Relaxed structures from a DFT study of these cases:
- a 2-atom Pd cluster on θ-TaN(0001), with a full layer of NH in the places of the next N
- a single Pd adatom on θ-TaN(0001), with a full layer of NH in the places of the next N
- a 3-atom Pd cluster on θ-TaN(0001), with a full layer of NH in the places of the next N
- a 4-atom Pd cluster on θ-TaN(0001), with a full layer of NH in the places of the next N
- a 5-atom Pd cluster on θ-TaN(0001), with a full layer of NH in the places of the next N
- a 6-atom Pd cluster on θ-TaN(0001), with a full layer of NH in the places of the next N

They can include metastable forms and reference structures, such as a clean host or a free molecule. Learned potentials proposed many of the starting structures, and made any amorphous part.

A slab (H12N48Pd3Ta48), relaxed in RPBE with the first 36 atoms held:
111
Lattice="10.1499 0 0 -5.0749 8.79 0 0 0 29.4" pbc="T T F"
Ta 0 0 2
Ta 5.075 0 2
Ta 2.537 1.465 2
Ta 7.612 1.465 2
Ta 0 2.93 2
Ta 5.075 2.93 2
Ta -2.538 4.395 2
Ta 2.537 4.395 2
Ta 0 5.86 2
Ta 5.075 5.86 2
Ta -2.538 7.325 2
Ta 2.537 7.325 2
N 3.383 0 3.44
N 8.458 0 3.44
N 0.846 1.465 3.44
N 5.921 1.465 3.44
N -1.692 2.93 3.44
N 3.383 2.93 3.44
N 0.846 4.395 3.44
N 5.921 4.395 3.44
N -1.692 5.86 3.44
N 3.383 5.86 3.44
N -4.229 7.325 3.44
N 0.846 7.325 3.44
Ta 0 0 4.88
Ta 5.075 0 4.88
Ta 2.537 1.465 4.88
Ta 7.612 1.465 4.88
Ta 0 2.93 4.88
Ta 5.075 2.93 4.88
Ta -2.538 4.395 4.88
Ta 2.537 4.395 4.88
Ta 0 5.86 4.88
Ta 5.075 5.86 4.88
Ta -2.538 7.325 4.88
Ta 2.537 7.325 4.88
N 3.383 0 6.336
N 8.457 0 6.336
N 0.846 1.465 6.336
N 5.921 1.465 6.337
N 3.383 2.93 6.337
N 8.457 2.93 6.335
N 0.846 4.396 6.337
N 5.921 4.395 6.335
N -1.692 5.86 6.336
N 3.383 5.86 6.335
N -4.23 7.324 6.336
N 0.846 7.324 6.335
Ta 0.001 0 7.814
Ta 5.074 0 7.814
Ta 2.538 1.465 7.819
Ta 7.614 1.464 7.814
Ta 0 2.93 7.814
Ta 5.074 2.927 7.814
Ta 2.535 4.393 7.814
Ta 7.611 4.395 7.813
Ta -0.002 5.862 7.814
Ta 5.073 5.857 7.813
Ta -2.539 7.326 7.814
Ta 2.538 7.324 7.813
N 8.463 -0.001 9.238
N 0.855 1.468 9.25
N 5.925 1.461 9.239
N -1.687 2.93 9.238
N 0.84 4.397 9.238
N 5.917 4.389 9.238
N -1.695 5.864 9.238
N 3.38 5.854 9.238
N -4.23 7.324 9.238
N 0.843 7.329 9.238
N 3.381 0.01 9.25
N 3.376 2.918 9.255
Ta 5.088 0.007 10.722
Ta 7.626 1.462 10.734
Ta 0 2.946 10.721
Ta 5.079 2.915 10.725
Ta 2.523 4.391 10.725
Ta 7.61 4.397 10.725
Ta -0.009 5.871 10.734
Ta 5.07 5.852 10.727
Ta -2.549 7.325 10.722
Ta 2.54 7.324 10.725
Ta -5.07 8.781 10.722
Ta 2.535 1.462 10.763
N 0.808 1.441 12.023
N 5.93 1.468 11.981
N 8.452 2.932 11.985
N 3.413 2.982 11.98
N 0.844 4.405 11.981
N 5.925 4.395 11.979
N -1.694 5.85 11.984
N 3.381 5.864 11.979
N 0.851 7.321 11.985
N 5.909 7.304 11.972
N -1.693 8.746 12.022
N 3.375 8.783 11.984
H 5.895 1.48 12.999
H 0.407 1.633 12.956
H 3.433 3.019 13.005
H 8.441 2.956 13.003
H 0.872 4.378 12.999
H 5.911 4.39 12.996
H 3.384 5.849 12.996
H -1.715 5.857 13.002
H 0.876 7.323 13.002
H -4.213 7.355 12.99
H -1.34 8.501 12.962
H 3.394 8.769 13.002
Pd 2.292 1.059 13.794
Pd 1.385 2.052 15.947
Pd 3.556 0.795 15.98

A slab (H12N48Pd4Ta48, net moment 1.6 μB), relaxed in PBEsol with the first 36 atoms held:
112
Lattice="10.1499 0 0 -5.0749 8.79 0 0 0 29.4" pbc="T T F"
Ta 0 0 2
Ta 5.075 0 2
Ta 2.537 1.465 2
Ta 7.612 1.465 2
Ta 0 2.93 2
Ta 5.075 2.93 2
Ta -2.538 4.395 2
Ta 2.537 4.395 2
Ta 0 5.86 2
Ta 5.075 5.86 2
Ta -2.538 7.325 2
Ta 2.537 7.325 2
N 3.383 0 3.44
N 8.458 0 3.44
N 0.846 1.465 3.44
N 5.921 1.465 3.44
N -1.692 2.93 3.44
N 3.383 2.93 3.44
N 0.846 4.395 3.44
N 5.921 4.395 3.44
N -1.692 5.86 3.44
N 3.383 5.86 3.44
N -4.229 7.325 3.44
N 0.846 7.325 3.44
Ta 0 0 4.88
Ta 5.075 0 4.88
Ta 2.537 1.465 4.88
Ta 7.612 1.465 4.88
Ta 0 2.93 4.88
Ta 5.075 2.93 4.88
Ta -2.538 4.395 4.88
Ta 2.537 4.395 4.88
Ta 0 5.86 4.88
Ta 5.075 5.86 4.88
Ta -2.538 7.325 4.88
Ta 2.537 7.325 4.88
N 3.385 0 6.309
N 8.458 0 6.309
N 0.845 1.465 6.307
N 5.92 1.465 6.309
N 3.384 2.931 6.308
N 8.457 2.93 6.31
N 0.846 4.396 6.308
N 5.921 4.394 6.308
N -1.691 5.859 6.308
N 3.382 5.86 6.31
N -4.229 7.325 6.307
N 0.845 7.325 6.309
Ta 0 0 7.756
Ta 5.079 0 7.76
Ta 2.537 1.464 7.755
Ta 7.614 1.465 7.759
Ta -0.002 2.929 7.757
Ta 5.075 2.93 7.758
Ta -2.539 4.397 7.759
Ta 2.535 4.393 7.759
Ta 0 5.86 7.758
Ta 5.073 5.861 7.756
Ta -2.538 7.326 7.755
Ta 2.539 7.325 7.759
N 3.386 0 9.149
N 8.473 0 9.172
N 0.84 1.456 9.165
N 5.925 1.465 9.159
N -1.694 2.934 9.154
N 3.382 2.926 9.155
N 0.841 4.391 9.156
N 5.916 4.399 9.156
N -1.693 5.864 9.155
N 3.381 5.856 9.154
N 0.85 7.325 9.159
N 5.915 7.334 9.165
Ta 0.001 0 10.628
Ta 5.086 0 10.63
Ta 2.549 1.449 10.603
Ta 7.621 1.475 10.614
Ta -0.021 2.931 10.607
Ta 5.075 2.93 10.614
Ta -2.544 4.407 10.625
Ta 2.53 4.383 10.626
Ta -0.001 5.86 10.614
Ta 5.054 5.859 10.606
Ta -2.526 7.341 10.602
Ta 2.546 7.315 10.614
N 3.393 0 11.843
N 5.919 1.47 11.849
N 3.387 2.932 11.845
N 8.45 2.94 11.843
N 0.844 4.398 11.846
N 5.919 4.392 11.846
N -1.688 5.858 11.845
N 3.376 5.85 11.843
N 0.843 7.32 11.849
N 8.421 0 11.871
N 0.884 1.515 11.871
N -4.189 7.274 11.869
H 1.09 1.903 12.81
H 6.157 6.885 12.811
H 8.186 0 12.879
H 5.912 1.48 12.87
H -1.659 2.896 12.864
H 3.394 2.897 12.867
H 0.825 4.407 12.867
H 5.9 4.386 12.867
H -1.684 5.895 12.867
H 3.418 5.896 12.864
H 0.837 7.31 12.87
H -1.846 8.789 12.87
Pd -4.872 8.788 13.413
Pd -2.921 8.783 15.091
Pd -0.018 1.251 15.627
Pd 5.073 7.485 15.6

A slab (H12N48Pd4Ta48, net moment 1.3 μB), relaxed in PBEsol with the first 36 atoms held:
112
Lattice="10.1499 0 0 -5.0749 8.79 0 0 0 29.4" pbc="T T F"
Ta 0 0 2
Ta 5.075 0 2
Ta 2.537 1.465 2
Ta 7.612 1.465 2
Ta 0 2.93 2
Ta 5.075 2.93 2
Ta -2.538 4.395 2
Ta 2.537 4.395 2
Ta 0 5.86 2
Ta 5.075 5.86 2
Ta -2.538 7.325 2
Ta 2.537 7.325 2
N 3.383 0 3.44
N 8.458 0 3.44
N 0.846 1.465 3.44
N 5.921 1.465 3.44
N -1.692 2.93 3.44
N 3.383 2.93 3.44
N 0.846 4.395 3.44
N 5.921 4.395 3.44
N -1.692 5.86 3.44
N 3.383 5.86 3.44
N -4.229 7.325 3.44
N 0.846 7.325 3.44
Ta 0 0 4.88
Ta 5.075 0 4.88
Ta 2.537 1.465 4.88
Ta 7.612 1.465 4.88
Ta 0 2.93 4.88
Ta 5.075 2.93 4.88
Ta -2.538 4.395 4.88
Ta 2.537 4.395 4.88
Ta 0 5.86 4.88
Ta 5.075 5.86 4.88
Ta -2.538 7.325 4.88
Ta 2.537 7.325 4.88
N 3.383 -0.001 6.309
N 8.459 -0.001 6.309
N 0.844 1.465 6.309
N 5.922 1.463 6.307
N -1.692 2.929 6.309
N 3.381 2.929 6.306
N 0.843 4.395 6.309
N 5.922 4.396 6.306
N -1.691 5.861 6.309
N 3.382 5.861 6.307
N -4.228 7.327 6.309
N 0.846 7.324 6.309
Ta 0 0.001 7.76
Ta 2.536 1.464 7.757
Ta 7.613 1.464 7.758
Ta -0.001 2.93 7.76
Ta 5.075 2.929 7.75
Ta -2.536 4.396 7.757
Ta 2.536 4.395 7.754
Ta -0.001 5.861 7.76
Ta 5.075 5.862 7.753
Ta -2.537 7.326 7.76
Ta 2.537 7.326 7.758
Ta 0 8.789 7.758
N 5.92 1.467 9.146
N 3.385 2.931 9.146
N 5.919 4.394 9.145
N 3.385 5.857 9.147
N 3.384 0.003 9.158
N 0.846 1.467 9.16
N 8.455 2.93 9.158
N 0.846 4.395 9.156
N -1.694 5.861 9.16
N 0.847 7.324 9.158
N 5.92 7.324 9.156
N 3.383 8.788 9.158
Ta 0.001 0.001 10.62
Ta 5.078 0.001 10.618
Ta 2.538 1.468 10.615
Ta 7.61 1.463 10.618
Ta -0.005 2.932 10.622
Ta 5.075 2.929 10.602
Ta 2.537 4.394 10.608
Ta 7.609 4.396 10.614
Ta -0.002 5.859 10.62
Ta 5.076 5.859 10.607
Ta -2.538 7.33 10.622
Ta 2.54 7.32 10.621
N 3.388 0.003 11.843
N 0.844 1.468 11.845
N 5.923 1.462 11.826
N 3.383 2.934 11.817
N 8.452 2.928 11.843
N 0.844 4.395 11.842
N 5.918 4.397 11.815
N -1.694 5.862 11.845
N 3.384 5.859 11.823
N -4.228 7.325 11.842
N 0.846 7.321 11.845
N 3.387 8.787 11.845
H 3.419 0.06 12.864
H 0.875 1.477 12.866
H 5.849 1.598 12.895
H 8.383 2.93 12.864
H 3.481 2.991 12.878
H 5.829 4.346 12.877
H 0.935 4.394 12.862
H 3.458 5.742 12.891
H -1.72 5.839 12.866
H 5.874 7.24 12.861
H 0.856 7.336 12.867
H 3.369 8.787 12.867
Pd 5.777 1.773 14.808
Pd 3.592 5.614 14.81
Pd 3.59 3.071 14.908
Pd 5.777 4.316 14.911

A slab (H12N48Pd4Ta48, net moment 0.8 μB), relaxed in PBEsol with the first 36 atoms held:
112
Lattice="10.1499 0 0 -5.0749 8.79 0 0 0 29.4" pbc="T T F"
Ta 0 0 2
Ta 5.075 0 2
Ta 2.537 1.465 2
Ta 7.612 1.465 2
Ta 0 2.93 2
Ta 5.075 2.93 2
Ta -2.538 4.395 2
Ta 2.537 4.395 2
Ta 0 5.86 2
Ta 5.075 5.86 2
Ta -2.538 7.325 2
Ta 2.537 7.325 2
N 3.383 0 3.44
N 8.458 0 3.44
N 0.846 1.465 3.44
N 5.921 1.465 3.44
N -1.692 2.93 3.44
N 3.383 2.93 3.44
N 0.846 4.395 3.44
N 5.921 4.395 3.44
N -1.692 5.86 3.44
N 3.383 5.86 3.44
N -4.229 7.325 3.44
N 0.846 7.325 3.44
Ta 0 0 4.88
Ta 5.075 0 4.88
Ta 2.537 1.465 4.88
Ta 7.612 1.465 4.88
Ta 0 2.93 4.88
Ta 5.075 2.93 4.88
Ta -2.538 4.395 4.88
Ta 2.537 4.395 4.88
Ta 0 5.86 4.88
Ta 5.075 5.86 4.88
Ta -2.538 7.325 4.88
Ta 2.537 7.325 4.88
N 8.457 0.001 6.31
N 0.846 1.464 6.31
N 5.921 1.466 6.31
N -1.692 2.928 6.31
N 3.385 2.93 6.31
N 0.846 4.395 6.308
N 5.92 4.396 6.31
N -1.692 5.86 6.308
N 3.382 5.862 6.309
N -4.23 7.327 6.308
N 0.846 7.323 6.308
N -1.694 8.789 6.308
Ta 5.074 0 7.752
Ta 10.146 0.004 7.759
Ta 2.541 1.465 7.76
Ta 7.61 1.468 7.761
Ta 0.002 2.929 7.756
Ta 5.079 2.931 7.761
Ta 2.542 4.395 7.758
Ta 7.61 4.393 7.758
Ta -0.001 5.856 7.755
Ta 5.072 5.863 7.755
Ta -2.542 7.323 7.756
Ta 2.534 7.329 7.758
N 0.839 7.319 9.145
N 8.447 0.016 9.17
N 0.855 1.469 9.157
N 5.919 1.475 9.171
N -1.684 2.927 9.166
N 3.403 2.929 9.173
N 0.853 4.389 9.152
N 5.919 4.392 9.164
N -1.697 5.851 9.156
N 3.378 5.865 9.15
N 5.915 7.332 9.155
N -1.697 8.785 9.151
Ta -0.006 0.015 10.618
Ta 2.55 1.461 10.62
Ta 7.619 1.482 10.645
Ta 0.029 2.927 10.611
Ta 5.098 2.952 10.645
Ta -2.53 4.385 10.61
Ta 2.551 4.406 10.611
Ta -0.006 5.841 10.614
Ta 5.051 5.885 10.607
Ta -2.55 7.315 10.62
Ta 2.521 7.334 10.618
Ta -0.012 8.76 10.586
N 5.868 1.385 11.818
N 0.853 4.399 11.846
N -1.69 5.864 11.849
N 3.368 5.881 11.84
N -4.228 7.343 11.843
N 0.831 7.307 11.835
N -1.691 8.776 11.837
N 0.858 1.46 11.851
N 3.344 2.949 11.889
N -1.682 2.952 11.891
N 5.898 4.502 11.877
N 3.398 8.757 11.859
H 5.557 1.185 12.809
H -1.159 3.125 12.783
H 6.357 4.747 12.787
H 3.424 0.005 12.86
H 0.85 1.428 12.873
H 3.03 2.838 12.877
H 0.902 4.426 12.866
H 3.413 5.84 12.861
H -1.675 5.855 12.872
H 5.906 7.33 12.864
H 0.819 7.354 12.856
H 3.403 8.73 12.885
Pd 4.978 3.339 13.525
Pd 7.319 2.112 13.55
Pd 5.486 1.502 15.256
Pd 6.687 3.74 15.412

A slab (H12N48Pd4Ta48, net moment 0.5 μB), relaxed in PBEsol with the first 36 atoms held:
112
Lattice="10.1499 0 0 -5.0749 8.79 0 0 0 29.4" pbc="T T F"
Ta 0 0 2
Ta 5.075 0 2
Ta 2.537 1.465 2
Ta 7.612 1.465 2
Ta 0 2.93 2
Ta 5.075 2.93 2
Ta -2.538 4.395 2
Ta 2.537 4.395 2
Ta 0 5.86 2
Ta 5.075 5.86 2
Ta -2.538 7.325 2
Ta 2.537 7.325 2
N 3.383 0 3.44
N 8.458 0 3.44
N 0.846 1.465 3.44
N 5.921 1.465 3.44
N -1.692 2.93 3.44
N 3.383 2.93 3.44
N 0.846 4.395 3.44
N 5.921 4.395 3.44
N -1.692 5.86 3.44
N 3.383 5.86 3.44
N -4.229 7.325 3.44
N 0.846 7.325 3.44
Ta 0 0 4.88
Ta 5.075 0 4.88
Ta 2.537 1.465 4.88
Ta 7.612 1.465 4.88
Ta 0 2.93 4.88
Ta 5.075 2.93 4.88
Ta -2.538 4.395 4.88
Ta 2.537 4.395 4.88
Ta 0 5.86 4.88
Ta 5.075 5.86 4.88
Ta -2.538 7.325 4.88
Ta 2.537 7.325 4.88
N 3.385 0.001 6.308
N 8.458 0 6.309
N 0.845 1.464 6.31
N 5.919 1.466 6.309
N -1.693 2.932 6.309
N 3.384 2.929 6.309
N 0.845 4.394 6.308
N 5.92 4.396 6.311
N -1.69 5.859 6.307
N 3.385 5.859 6.31
N -4.23 7.325 6.31
N 0.846 7.326 6.309
Ta 5.079 0.003 7.756
Ta 2.535 1.463 7.759
Ta 7.611 1.468 7.756
Ta -0.002 2.926 7.757
Ta 5.074 2.935 7.759
Ta -2.539 4.4 7.758
Ta 2.537 4.393 7.755
Ta 0.003 5.859 7.754
Ta 5.074 5.864 7.762
Ta -2.537 7.327 7.752
Ta 2.54 7.326 7.758
Ta 5.072 8.787 7.761
N -1.682 5.861 9.147
N 3.391 0.005 9.15
N 0.836 1.445 9.173
N 5.918 1.474 9.156
N -1.694 2.935 9.15
N 3.374 2.927 9.157
N 0.847 4.384 9.151
N 5.913 4.413 9.171
N 3.381 5.853 9.162
N 0.857 7.324 9.157
N 5.911 7.333 9.17
N 3.384 8.789 9.164
Ta 5.09 0.007 10.621
Ta 2.535 1.456 10.618
Ta 7.603 1.497 10.608
Ta -0.015 2.919 10.61
Ta 5.066 2.944 10.619
Ta -2.536 4.412 10.619
Ta 2.517 4.369 10.607
Ta 0.017 5.855 10.611
Ta -2.506 7.325 10.585
Ta 2.541 7.306 10.613
Ta 5.045 8.778 10.645
Ta 5.058 5.864 10.651
N 5.904 1.473 11.845
N -1.701 2.955 11.839
N 0.835 4.389 11.845
N -1.671 5.867 11.835
N -4.12 7.326 11.814
N 0.84 7.325 11.85
N -1.68 8.784 11.835
N 8.379 0.074 11.885
N 0.847 1.501 11.884
N 3.383 2.919 11.851
N 5.941 4.364 11.862
N 3.376 5.855 11.896
H 2.958 5.314 12.7
H 2.782 8.545 12.733
H -3.889 7.416 12.836
H 5.926 1.486 12.866
H 1.066 1.689 12.885
H 3.412 2.902 12.873
H 8.46 2.893 12.861
H 0.787 4.359 12.865
H 5.96 4.358 12.888
H -1.701 5.896 12.856
H 0.833 7.291 12.872
H -1.72 8.758 12.857
Pd 9.801 0.236 13.521
Pd 4.514 6.409 13.609
Pd -4.183 7.671 15.322
Pd 3.44 7.849 15.427

A slab (H12N48Pd4Ta48, net moment 1.2 μB), relaxed in r2SCAN+rVV10 with the first 36 atoms held:
112
Lattice="10.1499 0 0 -5.0749 8.79 0 0 0 29.4" pbc="T T F"
Ta 0 0 2
Ta 5.075 0 2
Ta 2.537 1.465 2
Ta 7.612 1.465 2
Ta 0 2.93 2
Ta 5.075 2.93 2
Ta -2.538 4.395 2
Ta 2.537 4.395 2
Ta 0 5.86 2
Ta 5.075 5.86 2
Ta -2.538 7.325 2
Ta 2.537 7.325 2
N 3.383 0 3.44
N 8.458 0 3.44
N 0.846 1.465 3.44
N 5.921 1.465 3.44
N -1.692 2.93 3.44
N 3.383 2.93 3.44
N 0.846 4.395 3.44
N 5.921 4.395 3.44
N -1.692 5.86 3.44
N 3.383 5.86 3.44
N -4.229 7.325 3.44
N 0.846 7.325 3.44
Ta 0 0 4.88
Ta 5.075 0 4.88
Ta 2.537 1.465 4.88
Ta 7.612 1.465 4.88
Ta 0 2.93 4.88
Ta 5.075 2.93 4.88
Ta -2.538 4.395 4.88
Ta 2.537 4.395 4.88
Ta 0 5.86 4.88
Ta 5.075 5.86 4.88
Ta -2.538 7.325 4.88
Ta 2.537 7.325 4.88
N 3.383 0 6.315
N 8.459 0 6.316
N 0.845 1.465 6.315
N 5.921 1.464 6.313
N -1.692 2.93 6.315
N 3.382 2.93 6.315
N 0.844 4.395 6.315
N 5.921 4.396 6.313
N -1.691 5.861 6.316
N 3.382 5.86 6.314
N -4.228 7.327 6.315
N 0.846 7.324 6.315
Ta 0 0.001 7.772
Ta 2.536 1.464 7.769
Ta 7.613 1.464 7.768
Ta -0.002 2.93 7.772
Ta 5.076 2.929 7.762
Ta -2.537 4.395 7.768
Ta 2.535 4.395 7.766
Ta 0 5.86 7.772
Ta 5.076 5.862 7.765
Ta -2.537 7.326 7.772
Ta 2.537 7.325 7.77
Ta 0 8.788 7.769
N 3.39 0.005 9.179
N 0.845 1.472 9.18
N 5.917 1.46 9.163
N -1.69 2.931 9.175
N 3.381 2.925 9.159
N 0.843 4.39 9.175
N 5.92 4.401 9.164
N -1.694 5.86 9.176
N 3.389 5.861 9.167
N 0.845 7.329 9.176
N 5.918 7.32 9.172
N 3.383 8.788 9.174
Ta 10.135 0.005 10.645
Ta 7.619 1.446 10.64
Ta 2.546 1.483 10.642
Ta 5.07 2.913 10.628
Ta -2.534 4.41 10.638
Ta 2.524 4.38 10.636
Ta -0.021 5.859 10.645
Ta 5.087 5.879 10.638
Ta -2.524 7.318 10.645
Ta 2.549 7.332 10.643
Ta 0.007 8.784 10.646
Ta -0.012 2.932 10.651
N 5.926 1.48 11.846
N 3.398 2.954 11.838
N 5.903 4.38 11.835
N 3.38 5.837 11.841
N 3.375 0.011 11.868
N 0.854 1.46 11.871
N 8.429 2.927 11.869
N 0.853 4.405 11.868
N -1.698 5.862 11.871
N -4.218 7.342 11.866
N 0.856 7.305 11.871
N 3.386 8.785 11.87
H 8.447 0.001 12.883
H 3.379 0.058 12.882
H 0.895 1.45 12.884
H 5.868 1.636 12.895
H 8.34 2.931 12.881
H 3.498 3.018 12.885
H 5.825 4.331 12.879
H 0.958 4.42 12.879
H 3.438 5.725 12.893
H -1.728 5.836 12.882
H 0.874 7.3 12.885
H 5.898 7.277 12.879
Pd 5.901 1.844 14.815
Pd 3.587 5.649 14.829
Pd 3.66 3.088 14.925
Pd 5.823 4.402 14.975

A slab (H12N48Pd4Ta48, net moment 1.9 μB), relaxed in RPBE with the first 36 atoms held:
112
Lattice="10.1499 0 0 -5.0749 8.79 0 0 0 29.4" pbc="T T F"
Ta 0 0 2
Ta 5.075 0 2
Ta 2.537 1.465 2
Ta 7.612 1.465 2
Ta 0 2.93 2
Ta 5.075 2.93 2
Ta -2.538 4.395 2
Ta 2.537 4.395 2
Ta 0 5.86 2
Ta 5.075 5.86 2
Ta -2.538 7.325 2
Ta 2.537 7.325 2
N 3.383 0 3.44
N 8.458 0 3.44
N 0.846 1.465 3.44
N 5.921 1.465 3.44
N -1.692 2.93 3.44
N 3.383 2.93 3.44
N 0.846 4.395 3.44
N 5.921 4.395 3.44
N -1.692 5.86 3.44
N 3.383 5.86 3.44
N -4.229 7.325 3.44
N 0.846 7.325 3.44
Ta 0 0 4.88
Ta 5.075 0 4.88
Ta 2.537 1.465 4.88
Ta 7.612 1.465 4.88
Ta 0 2.93 4.88
Ta 5.075 2.93 4.88
Ta -2.538 4.395 4.88
Ta 2.537 4.395 4.88
Ta 0 5.86 4.88
Ta 5.075 5.86 4.88
Ta -2.538 7.325 4.88
Ta 2.537 7.325 4.88
N 3.384 0 6.336
N 8.458 -0.001 6.336
N 0.845 1.465 6.336
N 5.921 1.464 6.335
N -1.692 2.93 6.336
N 3.382 2.93 6.335
N 0.845 4.395 6.336
N 5.921 4.396 6.335
N -1.692 5.861 6.336
N 3.383 5.86 6.335
N -4.229 7.326 6.336
N 0.846 7.324 6.336
Ta 0 0 7.815
Ta 5.075 -0.001 7.815
Ta 2.537 1.465 7.814
Ta 7.612 1.464 7.814
Ta -0.001 2.93 7.815
Ta 5.075 2.93 7.812
Ta -2.537 4.395 7.814
Ta 2.536 4.395 7.814
Ta -0.001 5.86 7.815
Ta 5.075 5.861 7.814
Ta -2.537 7.326 7.815
Ta 2.537 7.325 7.815
N 3.384 0.002 9.241
N 8.458 -0.001 9.241
N 0.846 1.466 9.241
N 5.92 1.466 9.238
N 3.384 2.931 9.238
N 8.456 2.93 9.241
N 0.845 4.395 9.241
N 5.92 4.395 9.237
N -1.693 5.86 9.241
N 3.384 5.858 9.239
N -4.229 7.325 9.24
N 0.846 7.324 9.241
Ta 0 0.001 10.727
Ta 2.537 1.466 10.726
Ta 7.612 1.463 10.728
Ta -0.003 2.93 10.727
Ta 5.075 2.93 10.717
Ta -2.539 4.396 10.726
Ta 2.536 4.395 10.725
Ta -0.001 5.86 10.727
Ta 5.076 5.862 10.725
Ta -2.536 7.327 10.727
Ta 2.538 7.324 10.729
Ta 0.002 8.789 10.728
N 3.385 0.002 11.982
N 8.459 -0.001 11.984
N 0.845 1.466 11.983
N 5.92 1.466 11.979
N 3.385 2.932 11.974
N 8.456 2.929 11.982
N 0.844 4.394 11.981
N 5.918 4.394 11.973
N -1.692 5.861 11.982
N 3.384 5.858 11.982
N -4.228 7.326 11.981
N 0.846 7.324 11.984
H 3.386 0.016 13
H 8.46 0.003 13.002
H 0.858 1.472 13
H 5.902 1.497 13.006
H 8.442 2.938 13
H 3.435 2.952 12.996
H 0.858 4.387 12.999
H 5.875 4.359 12.996
H 3.395 5.839 13.008
H -1.707 5.852 13
H 0.843 7.326 13.001
H 5.923 7.309 12.999
Pd 4.115 4.768 15.238
Pd 5.429 2.465 15.256
Pd 3.607 2.968 17.099
Pd 5.887 4.269 17.13

A slab (H12N48Pd4Ta48, net moment 4.6 μB), relaxed in r2SCAN+rVV10 with the first 36 atoms held:
112
Lattice="10.1499 0 0 -5.0749 8.79 0 0 0 29.4" pbc="T T F"
Ta 0 0 2
Ta 5.075 0 2
Ta 2.537 1.465 2
Ta 7.612 1.465 2
Ta 0 2.93 2
Ta 5.075 2.93 2
Ta -2.538 4.395 2
Ta 2.537 4.395 2
Ta 0 5.86 2
Ta 5.075 5.86 2
Ta -2.538 7.325 2
Ta 2.537 7.325 2
N 3.383 0 3.44
N 8.458 0 3.44
N 0.846 1.465 3.44
N 5.921 1.465 3.44
N -1.692 2.93 3.44
N 3.383 2.93 3.44
N 0.846 4.395 3.44
N 5.921 4.395 3.44
N -1.692 5.86 3.44
N 3.383 5.86 3.44
N -4.229 7.325 3.44
N 0.846 7.325 3.44
Ta 0 0 4.88
Ta 5.075 0 4.88
Ta 2.537 1.465 4.88
Ta 7.612 1.465 4.88
Ta 0 2.93 4.88
Ta 5.075 2.93 4.88
Ta -2.538 4.395 4.88
Ta 2.537 4.395 4.88
Ta 0 5.86 4.88
Ta 5.075 5.86 4.88
Ta -2.538 7.325 4.88
Ta 2.537 7.325 4.88
N 3.384 0.001 6.314
N 8.459 0.001 6.316
N 0.845 1.464 6.316
N 5.92 1.466 6.315
N -1.692 2.932 6.315
N 3.384 2.929 6.315
N 0.845 4.394 6.314
N 5.92 4.397 6.317
N -1.691 5.86 6.315
N 3.385 5.859 6.315
N 0.846 7.326 6.314
N 5.919 7.325 6.317
Ta 5.078 0.003 7.767
Ta 2.535 1.462 7.769
Ta 7.614 1.467 7.767
Ta -0.002 2.926 7.77
Ta 5.073 2.934 7.77
Ta -2.539 4.4 7.77
Ta 2.538 4.393 7.767
Ta 0.004 5.857 7.766
Ta 5.072 5.862 7.775
Ta -2.54 7.326 7.763
Ta 2.54 7.324 7.769
Ta 5.073 8.789 7.774
N 3.388 0.004 9.168
N 8.459 0.003 9.181
N 0.839 1.451 9.187
N 5.918 1.468 9.172
N -1.692 2.938 9.173
N 3.38 2.924 9.173
N 0.845 4.388 9.171
N 5.914 4.412 9.188
N -1.687 5.857 9.165
N 3.383 5.853 9.18
N 0.857 7.325 9.173
N 5.915 7.329 9.189
Ta 5.091 0.02 10.641
Ta 2.533 1.454 10.639
Ta 7.617 1.488 10.627
Ta -0.007 2.922 10.64
Ta 5.055 2.943 10.641
Ta -2.53 4.424 10.643
Ta 2.534 4.369 10.629
Ta 0.028 5.84 10.638
Ta -2.534 7.323 10.608
Ta 2.546 7.312 10.629
Ta 5.057 5.858 10.674
Ta 5.051 8.786 10.676
N 8.37 0.037 11.896
N 0.859 1.49 11.923
N 5.921 1.48 11.865
N 3.379 2.917 11.875
N 8.441 2.95 11.868
N 0.844 4.388 11.874
N 5.941 4.37 11.891
N -1.664 5.884 11.857
N 3.336 5.86 11.923
N -4.147 7.323 11.855
N 0.831 7.331 11.867
N -1.672 8.775 11.859
H 2.877 5.635 12.816
H -3.816 7.414 12.823
H 2.839 8.71 12.811
H 5.924 1.476 12.878
H 1.099 1.689 12.9
H 3.412 2.92 12.887
H 8.422 2.909 12.881
H 6.005 4.289 12.902
H 0.796 4.387 12.886
H -1.678 5.909 12.87
H 0.809 7.321 12.882
H -1.679 8.743 12.873
Pd 9.825 0.165 13.653
Pd 4.627 6.377 13.739
Pd -4.161 7.665 15.524
Pd 3.482 7.768 15.595
